According to r2SCAN, B at the Σ5 (210)[001] symmetric tilt grain boundary in bcc W (most stable interstitial site, one solute atom per 0.90 nm²) (remark: this method missed its lab check) has an impurity segregation energy, bulk W interstitial site as zero (negative = exothermic segregation) of -3.91 eV.